Simulation summary

Formula; Space group; Functional; Mean distance from Sr to its 5 nearest neighbours [Å]
orthorhombic ordered Ba1.5Sr0.5S3; #44; r²SCAN; 3.075